First-principles data

| formula | symmetry | system | theory | remark | result |
|---|---|---|---|---|---|
| interstitial H in amorphous In-Ga-Zn-O with an In:Ga:Zn atomic ratio of 1:3:2 | - | number of atoms: 168, sample index: 8 | r²SCAN | a learned potential made the glass; not checked against measurements | average relative energy across all O sites, with the most stable configuration found as zero, charge +1 0.82 eV; std. dev. of E over all O sites, charge state +1 0.32 eV |
| dimolybdenum nitride | I41/amd | Ag_i migration | r²SCAN | not checked against measurements; the host's order may not be its lowest; the perfect host can distort, which makes this less sure; a lower, rearranged form of the interstitial may be missing | activation energy for migration in three dimensions 2.22 eV; highest saddle-point energy along the Ag diffusion path relative to bulk Ag 7.84 eV |
| the reaction Ru(dmbd)(CO)3* → Ru(dmbd)(CO)2* + CO* on Ru(10-11) | - | dmbd: 2,3-dimethylbutadiene | r²SCAN+rVV10//rev-vdW-DF2 | this method puts whole depositions too far uphill | reaction energy with each species adsorbed separately -0.60 eV |
| a-InGaZnO (In:Ga:Zn = 5:1:3) | - | Zn atom (bonded to 4 O; 2.71 Å from the defect) at an O vacancy holding two H (charge +2; as one H on metal and a hydroxyl; the missing O was bonded to 3 In and 1 Zn; nearest metals In at 2.1 Å, In at 2.1 Å, In at 2.6 Å, Zn at 2.7 Å and In at 3.6 Å) | HSE06 on r²SCAN geometries | such values missed their lab check; a learned potential made the glass; includes a lasting rearrangement of the glass | ⁶⁷Zn quadrupolar coupling constant C_Q -25.0 MHz |
| wurtzite-structure GaN with 16.7% of its cation sites occupied by B | - | (0001) film, εxx = εyy = +1%, single SQS cell (Ga40B8N48) | GGA-PBEsol | not checked against measurements; linear only in small strains | c-axis longitudinal acoustic velocity with piezoelectric stiffening 7.95 km s⁻¹ |
| Hf0.5Zr0.5O2 in the tetragonal P42/nmc structure with Y replacing 3.12% of the cations and H replacing 1.56% of the anions | - | cell and ions relaxed to zero stress, single Zr16Hf15YO63H SQS cell | r²SCAN+rVV10 | - | mean Born dynamical charge of Y 3.88 e; mean Born dynamical charge of Hf 5.30 e; mean Born dynamical charge of Zr 5.40 e; mean Born dynamical charge of O -2.68 e; mean Born dynamical charge of H -0.95 e |
| Al(CH3CH(CH2)CH3)2F* → Al(CH3CH(CH2)CH3)F* + CH3CH(CH2)CH3* on the Al-terminated γ-TiAl(110) surface | - | - | harmonic transition-state theory on rev-vdW-DF2 | this method missed its lab check on barriers | log10 of the forward rate constant in s⁻¹ at 200 °C 11.3; log10 of the forward rate constant in s⁻¹ at 300 °C 11.6; log10 of the forward rate constant in s⁻¹ at 400 °C 11.8; log10 of the reverse rate constant in s⁻¹ at 300 °C, per site at unit coverages 10.6; log10 of the probability of reaction per surface impingement from the gas at 300 °C 0.0 |
| SiI2 adsorbed on the Mo(111) surface | - | - | rev-vdW-DF2 | - | nearest surface Mo distance from adsorbate I 2.79 Å; nearest surface Mo distance from adsorbate Si 2.44 Å; longest intra-adsorbate I-Si bond length 2.77 Å |
| polar orthorhombic (Pca21) HfO2 with Al on 3.12% of the cation sites and F on 1.56% of the anion sites | - | stress-free, one quasi-random Hf31AlO63F cell | r²SCAN+rVV10 | - | F effective coordination number 2.1; average bond length lav of F 2.116 Å |
| O_N at the 180° (10-10) domain wall in wurtzite AlN | - | zigzag IDB*, defect charge +1 e, 1 defect/185 Å² of domain wall | r²SCAN+rVV10 | not checked against measurements; uncorrected for its images' field, which can attract the wall | defect–domain-wall binding energy (positive = attractive) 0.136 eV; defect energy offset between the two domains, magnitude 0.000 eV |
| LaRhZn | Pnma | r2SCAN structure, axes b < a < c | HSE06 + Boltzmann transport with a constant mean free path | the same calculation in r2SCAN missed its lab check; a component's sign depends on the scattering that is assumed; so anisotropic that a polycrystal's value can lie far from the mean | 295 K ordinary Hall coeff. (low field, B along a, − for electrons, + for holes) -8.45 ×10⁻¹⁰ m³/C; normal Hall coefficient at 295 K (low field along b, negative for n-type conduction) -3.55 ×10⁻¹⁰ m³/C; low-field ordinary RH (295 K, H ∥ c) -1.11 ×10⁻¹⁰ m³/C; 295 K ordinary Hall coeff. (low field, avg. over directions, − for electrons, + for holes) -4.37 ×10⁻¹⁰ m³/C |
| decomposition of the NH adsorbate to H and N adatoms on mixed Al/Ir-terminated IrAl(110) | - | - | r²SCAN+rVV10//rev-vdW-DF2 | the same calculation in rev-vdW-DF2 missed its lab check | activation energy from the adsorbed reactant 1.59 eV |